Simulation summary

Calculations on Ti6AgAl [P-6m2, No. 187] with LDA+SOC (remark: doubtful: the average over energy may be far from the value at the Fermi level itself, and can even change the other way) yield a D(E) averaged from about 0.2 eV below to about 0.2 eV above E_F of 1.487 states/eV per atom.
With PET-OMat-S (machine-learned potential), we obtain for Ti3As4 [I-43d] a V/N of 17.2 Å³/atom.
Calculations on Hf2GaSb3 [P-4m2, No. 115] (at 3 GPa) with HISS (remark: without LO-TO splitting) yield a maximum zone-center phonon frequency (no LO-TO splitting) of 212 1/cm.
With r2SCAN+D3(BJ), we obtain for BaSrZn4O6 [C2/m, No. 12] (remark: doubtful: it includes the strain energy of another functional's geometry) a mixing enthalpy with respect to Immm SrZn2O3 and Immm BaZn2O3 of 10.28 meV/atom.
Calculations on Mn5Sn [Cmmm, No. 65] (on the lattice of Mn5Ge) with PBEsol yield a softest optical mode frequency at q = 0 (negative if unstable) of 183.2 1/cm.
With vdW-DF3-opt1, we obtain for CsMg4Bi3 [P4/mmm, No. 123] a harmonic mean of the directional hole effective masses of 0.156 m_0.
With r2SCAN+D4, we obtain for Ba2CN2Br2 [C2/m, No. 12] a V/N of 26.5 Å³/atom.
With HSE06, we obtain for SnB2ZrS3O3 [P1, No. 1] an electron effective mass m* of 1.91 m_0.
Calculations on VNi6Bi [P4/mmm, No. 123] (-1% biaxial strain in the (001) plane) with SevenNet-0 (machine-learned potential) yield a V/N of 12.4 Å³/atom.
Calculations on AlB2-type ScZn2 with r2SCAN (remark: without LO-TO splitting) yield a maximum zone-center phonon frequency (no LO-TO splitting) of 225 1/cm.
With rVV10, we obtain for Ti2S3Se [P-3m1, No. 164] a softest optical mode frequency at q = 0 (negative if unstable) of -87.81 1/cm.
Calculations on Ba2PbF6 [Immm, No. 71] (+1.6% biaxial strain in the (010) plane) with MS-B86bl yield a calculated direct band gap of 5.529 eV.
Calculations on SrTiPt2Al [I-4m2, No. 119] with PET-MAD-S 1.6 (machine-learned potential) yield a C44 of 43.73 GPa, a Poisson's ratio from the Hill-averaged bulk and shear moduli of 0.331, a longitudinal wave speed c_L in a polycrystal of 4.030 km/s, a speed of sound (shear waves, polycrystal) of 2.024 km/s and a Debye temperature from elastic constants of 247.5 K.
Calculations on Cu2HgSiSeS3 [Cm, No. 8] with PBEsol yield a longitudinal wave speed c_L in a polycrystal of 4.587 km/s, a speed of sound (shear waves, polycrystal) of 2.259 km/s and a Debye temperature from elastic constants of 280.3 K.
With r2SCAN, we obtain for ScRhPt2 [P4/mmm, No. 123] (+2% uniaxial strain along [100], other dimensions held) a softest optical mode frequency at q = 0 (negative if unstable) of 112.6 1/cm.
With LDA, we obtain for Ga2AlB2As5 [Cm] (remark: doubtful: it includes the strain energy of another functional's geometry) a ΔH_f of -0.09 eV/atom.